## Mg₂Ru₅AlP₂ in P4/mbm
r²SCAN results
unsigned quadrupole coupling constant (QCC) of Al: 3.97 MHz
highest nuclear quadrupole resonance frequency of aluminum: 1.19 MHz
EFG Vzz (P): 1.54 ×10²¹ V/m²
EFG asymmetry parameter η at the P site: 0.41

## CaAgCuF₆ in P1̄
r2SCAN+U results
unsigned quadrupole coupling constant (QCC) of Cu: 112 MHz
highest nuclear quadrupole resonance frequency of copper: 56.0 MHz